Calculated properties

Within LAK on r2SCAN geometries, the O atom (of those within 4 Å) whose 1s level changes most at an O vacancy (charge 0) in amorphous In-Ga-Zn oxide (In:Ga:Zn = 3:2:1) (remark: such values missed their lab check; a learned potential made the glass; some sites may ionize in a larger cell; some sites aren't minima in HSE06; some sites include a lasting rearrangement of the glass) is found to have an average magnitude of C_Q = e²qQ/h for ¹⁷O across 32 sites of 3.86 MHz, a smallest absolute ¹⁷O NQCC (C_Q) of 32 oxygen sites of 1.93 MHz, an unsigned ¹⁷O QCC (C_Q), max. over 32 sites of 5.45 MHz, a spread (1 s.d.) in the absolute value of the nuclear quadrupole coupling constant C_Q of ¹⁷O among 32 sites of 1.12 MHz, a ¹⁷O NMR quadrupolar coupling magnitude abs(C_Q), averaged over the 7 sites with 2 O–In and 1 O–Ga bonds each of 4.21 MHz and a mean ¹⁷O abs(C_Q), 3 sites bonded to 3 In of 4.89 MHz. Ar(i) in Ni3Si [No. 221] (another low site, Ar takes a site of Si and pushes that atom out, Ar next to 11 Ni and 2 Si, host Si/Ni displaced off the lattice sites, 0.51 Å from the nearest ideal Si site) was studied in PBEsol on rescaled r2SCAN geometries (remark: not checked against measurements; the lowest interstitial has a host atom off its site, which may take a high barrier to reach; the small cell strains the interstitial, raising its energy), where its energy above the r2SCAN most stable configuration, Ar neighboured by 11 Ni and 1 Si with one Si atom shifted from its own site to an Ni site and host Ni displaced, ZPE not included equals 0.03 eV. MoO2I2(ads) → MoOI2(ads) + O(ads) on Mo(110) at a NH precoverage of 10.7 nm⁻² (periodic surface cell of 1.12 square nanometres) was studied in RPBE//rev-vdW-DF2 (remark: the layer rearranges into a higher form than its reference, and a lower one may exist; the saddle has no imaginary mode on a rigid slab), where its activation energy (Ea) relative to the adsorbed reactant state equals 0.40 eV. the protolytic elimination of CH4 from SiHI(CH3)2 + HI to form SiHI2CH3 in the gas phase was studied in transition-state theory with Eckart tunneling on PW6B95-D3(BJ)//ωB97X-D3(BJ) (remark: the same calculation in ωB97M-V missed its lab check on rates), where its log10 of the high-pressure-limit rate constant (cm³ molecule⁻¹ s⁻¹) at 100 °C equals -34.3, its log10 of the high-pressure-limit rate constant (cm³ molecule⁻¹ s⁻¹) at 200 °C equals -29.9, its log10 of the high-pressure-limit rate constant (cm³ molecule⁻¹ s⁻¹) at 300 °C equals -27.0 and its log10 of the high-pressure-limit rate constant (cm³ molecule⁻¹ s⁻¹) at 400 °C equals -25.0. Within HSE06 + one-dimensional multiphonon theory, B(N) in h-BN [No. 194] (total spin moment of 1 μB in the -1 charge state and 0 μB in the -2 charge state) (remark: one vibration describes it poorly; the repulsion is overstated; such values missed their lab check badly, and real capture can be far faster) is found to have an electron trapping cross-section at room temperature, direct multiphonon mechanism, trap charge -1 before capture of 1.8e-19 cm², an electron trapping cross-section at 150 K, direct multiphonon mechanism, trap charge -1 before capture of 8e-21 cm², an electron trapping cross-section at 450 K, direct multiphonon mechanism, trap charge -1 before capture of 7.6e-19 cm², a Cn (300 K, direct multiphonon capture, defect charge q = -1 before capture) of 1.9e-12 cm³/s and an Ea of the electron capture cross section around 300 K, defect initially in charge state -1 of 0.10 eV. Within HISS + one-dimensional multiphonon theory with HSE06 coupling, C(O) in o-HfO2 [No. 29] (O site, CN = 4 (Hf), d_avg = 2.18 Å, M = 0 μB (q = +6), 1 μB (q = +5), metastable at q = +6) (remark: it has rearranged away from the named sites; one charge is never the lowest (negative U); an unsure charge correction; a lower structure may be missing; the repulsion is overstated; such values missed their lab check badly, and real capture can be far faster) is found to have a direct NMP hole capture cross section, 300 K, charge state +5 of 2.2e-22 cm². Within RPBE//r2SCAN+rVV10, the etch step (*O)3Si(CH3) + OH(g) → (*O)3Si(CH2•) + H2O(g) (OH• taking H) on α-cristobalite SiO2(101) with 4.9 single silanols per nm² (1.63 nm² cell) (remark: r2SCAN+rVV10 missed its lab check on barriers; a barrierless path may exist; semilocal DFT tends to lower or remove radicals' barriers) is found to have an activation energy Ea with respect to the adsorbed reactant state of -0.01 eV, a transition-state energy relative to the separated reactants of -0.28 eV, an activation energy of the reverse reaction starting from the adsorbed products of 0.77 eV and an overall energy barrier (largest increase from any state to a subsequent one, including desorption) of 0.32 eV. Within DD-r2SCAN, H(i)-Vac(N) in β-Si3N4 [No. 176] (N site, CN = 3 (Si), d_avg = 1.74 Å, M = 1 μB (q = -1), 0 μB (q = -2), metastable at q = -1) (remark: one charge is never the lowest (negative U)) is found to have a (1−/2−) level relative to the valence band maximum of 3.98 eV and a (1−/2−) level's depth below the conduction band minimum of 2.97 eV. H(i)-Sc(Hf) in HfZrO4 [No. 7] (polar orthorhombic phase, Hf and Zr in alternate (001) planes, charge -1, spin 1/2, about C1 symmetry, nucleus: Zr with 7 O at 2.06 to 2.30 Å, with the most spin) was studied in DD-PBE0 on HSE06 geometries (remark: not checked against measurements; this charge is never the stable one), where its ⁹¹Zr quadrupole coupling constant CQ equals 29.1 MHz. An O atom (bonded to 1 In and 2 Ga at 1.86 to 2.17 Å) in non-crystalline In-Ga oxide of metal composition In:Ga = 1:1 (quenched structure 8, no defects) was studied in HSE06 on r2SCAN geometries (remark: such values missed their lab check; a learned potential made the glass), where its ¹⁷O quadrupolar coupling constant C_Q equals 5.17 MHz. Within harmonic transition-state theory on r2SCAN+rVV10//rev-vdW-DF2, the reaction Ru(dmbd)(CO)3* → Ru(dmbd)(CO)2* + CO* on Al-terminated RuAl(100) precovered with 1.2 dmbd per nm² (1.61 nm² cell, dmbd: 2,3-dimethylbutadiene) (remark: the same calculation in rev-vdW-DF2 missed its lab check on clean surfaces' barriers; the barrier may be far too high, as the path may not begin at the reactant's lowest pose; the saddle has no imaginary mode on a rigid slab; may be too fast, as any rise to the separated fragments isn't counted) is found to have a log10 of the forward rate constant in s⁻¹ at 200 °C of 1.2, a log10 of the forward rate constant in s⁻¹ at 300 °C of 2.9 and a log10 of the forward rate constant in s⁻¹ at 400 °C of 4.1. An O atom (neighbours Ga at 1.85 Å (which has 4 O), Zn at 1.99 Å (3 O), Zn at 2.07 Å (3 O), Zn at 2.10 Å (4 O); 2.45 Å from the defect) at an O vacancy (charge 0; the missing O was bonded to 1 Ga and 3 Zn; nearest metals Ga at 1.4 Å, Zn at 1.7 Å, Zn at 1.7 Å, Zn at 2.3 Å and Zn at 3.3 Å) in amorphous multicomponent oxide with In, Ga and Zn cations in a mole ratio of 1:1:2 was studied in r2SCAN ΔSCF (remark: not checked against measurements; a learned potential made the glass), where its O 1s core-level binding energy shift relative to the O average in the defect-free film equals 0.16 eV. Within r2SCAN-D4/SMD//B3LYP-D4, the aqueous cleavage of the Si-C bond of SiF3-C2H5 (a cluster model of a low-k film, as made or after a plasma) by F⁻ (3 additional explicit water molecules, 1 M etchant, associative mechanism) (remark: this method missed its lab check; the change with temperature is unreliable) is found to have a per-bond log10 TST rate (rate in s⁻¹) for 1 M etchant at T = 80 °C of -4.8. H diffusing outward at the Ni(111) surface in the ferromagnetic state (most weakly bound H of a 10.5 atoms/nm² adlayer (5 per cell), others left on the surface, from its most stable site ≤2.15 Å deep to the most stable surface site, no tunneling) was studied in rev-vdW-DF2 + harmonic transition-state theory (remark: not checked against measurements), where its lg(k/s⁻¹) at 200 °C equals 9.8, its lg(k/s⁻¹) at 300 °C equals 10.3 and its lg(k/s⁻¹) at 400 °C equals 10.7. Within r2SCAN + T-matrix and Boltzmann transport, Er on In's site in bixbyite In2O3 [Ia-3] (C2-symmetric In site, charge +2, no free-carrier scattering, 1e20 defects/cm³) (remark: this method missed its lab check on dopants that give free carriers; the defect's scattering is probably a little low) is found to have a mean phonon-defect scattering rate τ⁻¹ at a frequency of 0.5 THz of 0.089 ns⁻¹, a mean phonon-defect scattering rate τ⁻¹ at a frequency of 1 THz of 1.4 ns⁻¹, a mean phonon-defect scattering rate τ⁻¹ at a frequency of 1.5 THz of 8.3 ns⁻¹, a mean phonon-defect scattering rate τ⁻¹ at a frequency of 2 THz of 35 ns⁻¹, a mean phonon-defect scattering rate τ⁻¹ at a frequency of 3 THz of 99 ns⁻¹ and a mean phonon-defect scattering rate τ⁻¹ at a frequency of 4 THz of 90 ns⁻¹. Cleavage through a sheet of Hf on Ru sites in the (0001) plane of Ru [P63/mmc] (3.95 Hf per nm² or 1 per 4 primitive cells of the plane, neutral cell, cut between atomic planes 2.13 Å apart) was studied in PBEsol on rescaled r2SCAN geometries (remark: not checked against measurements), where its relaxed work of separation W_sep (both surfaces combined) equals 5.59 J/m2. Within LAK with a full core hole on r2SCAN geometries, an O atom (neighbours Ga at 1.87 Å (which has 4 O), In at 2.20 Å (6 O), Zn at 2.22 Å (5 O), In at 2.24 Å (6 O)) in amorphous In-Ga-Zn oxide (In:Ga:Zn = 2:3:1) (defect-free, quenched sample 7, 1 eV broadening, energy scale calibrated to ZnO's measured peak) (remark: not checked against measurements; a learned potential made the glass) is found to have a maximum cross-section σ_max of the 1st of 5 O K-edge absorption peaks of 1.04 Mb, an oxygen K-edge photoabsorption cross section at peak 2 of 5 of 0.90 Mb, an absolute height of the 3rd of 5 oxygen K-edge absorption peaks of 0.66 Mb, an O K-edge XAS peak cross-section (peak 4 of 5) of 0.77 Mb and an O K-edge XAS peak cross-section (peak 5 of 5) of 0.34 Mb. A Si dangling bond (backed by three O) with added Cl (charge 0; 5.0 Å into the amorphous SiO2 from the interface at the Si face (0001) of 4H-SiC; nearest its centre are Cl at 1.0 Å, Si at 1.0 Å and O at 2.1 Å) in a stack of SiO2/4H-SiC (polar faces) was studied in PBEsol on HSE06 geometries (remark: atoms' shifts narrowly missed their lab check; one small model of the interface), where its change in initial-state Si 2p binding energy caused by the defect at one atom 3.3 Å from its centre equals 0.10 eV, its change in initial-state O 1s binding energy caused by the defect at one atom 3.3 Å from its centre equals -0.13 eV, its change in initial-state O 1s binding energy caused by the defect at one atom 3.4 Å from its centre equals -0.07 eV, its change in initial-state Si 2p binding energy caused by the defect at one atom 3.5 Å from its centre equals 0.06 eV, its change in Si 2p binding energy on introducing the defect (initial-state model, single atom, lower in value of 2 kinds of site 3.6 Å from the defect centre) equals -0.03 eV and its initial-state Si 2p core-level shift (CLS) in binding energy due to the defect for a single atom at 3.6 Å from its centre (higher in value of 2 inequivalent sites there) equals 0.09 eV. a Ge dangling bond with three Ge back-bonds in the near-interface region of Ge(001) covered by Al2O3 (0.6 Å into the Ge from interface 2, the lower (001) face of Ge against Al2O3, total charge 0, reaction: among the atoms of Ge• + HCl, a step that breaks O-Al, Al-Cl, O-H and Al-Cl and forms Ge-Cl, Ge-H and Al-O) was studied in HISS (remark: one path at one site in one model; not checked against measurements), where its energy of the initial state with respect to the neutral dangling bond plus free HCl equals -1.25 eV and its EFS relative to neutral DB + HCl(g) equals 0.91 eV. a vacant O site near the interface of SiO2 on both polar faces of GaN (3.0 Å into the amorphous SiO2 from interface 1, the Ga face, (0001), of GaN against SiO2, total charge +1, reaction: Si-H-Si → Si-Si + H on a nearby anion) was studied in r2SCAN + transition-state theory with a kT/h prefactor (remark: one path at one site in one model; the products have a lower arrangement; not checked against measurements), where its zero-point-corrected log10 of the reverse reaction rate in s⁻¹ at 125 °C equals -5.2 and its zero-point-corrected log10 of the reverse reaction rate in s⁻¹ at 400 °C equals 2.5. the Ge-Ge bond of the germanium cluster model GeH(OH)2-GeH3 undergoing oxidation by H2O2 plus NH3 in aqueous solution (stepwise oxidation mechanism, with 3 additional explicit waters, etchant as a preformed complex at 1 M) was studied in r2SCAN-D4/SMD//B3LYP-D4 (remark: this method missed its lab check), where its ΔG(separated reactants → reactant complex) at 25 °C equals 14.6 kJ mol⁻¹, its G(adduct intermediate) − G(separated reactants) at 25 °C equals 30.5 kJ mol⁻¹, its second transition-state free energy at 25 °C for germanium–oxygen bond formation with hydrogen transfer and cleavage of the Ge–Ge and O–O bonds, referenced to infinitely separated reactants equals 55.4 kJ mol⁻¹ and its Gibbs free energy of the product complex relative to the separated reactants at 25 °C equals -348.3 kJ mol⁻¹. GaAlAs2 (P-4m2) with Si on 3.12% of the Al sites (3.4×10²⁰ cm⁻³) (ordered alloy, periodic array of neutral dopants, at the undoped r2SCAN lattice, no spin-orbit coupling) was studied in TASK on r2SCAN geometries (remark: not checked against measurements), where its EF − EC (rigid-band approximation, undoped host at the same electron concentration) equals 0.369 eV and its electronic density of states at EF from the undoped band structure, rigidly filled with the same number of conduction electrons equals 2.9e+21 per eV per cm³. The removal of one surface atom as TiBr4(g) on SrTiO3(001) (tetragonal, SrO-terminated), starting from the bare surface, with 5.0 O per square nanometre exchanged for 2 Br apiece (in-plane supercell area: 1.21 nm2) was studied in rev-vdW-DF2//r2SCAN+rVV10 (remark: not checked against measurements; a rebuilt layer, which a real surface needn't reach; an upper bound), where its removal energy of the most easily removed site found, with surface species providing any ligands equals 6.40 eV. the gas-phase ion-pair formation e⁻ + Co(CO)(NO)(py) → Co(CO)(py)⁺ + NO⁻ + e⁻ (py: pyridine) was studied in ωB97M-V//ωB97X-D3(BJ) (remark: not checked against measurements; spin-contaminated), where its reaction threshold energy from thermochemistry at 0 K equals 6.86 eV.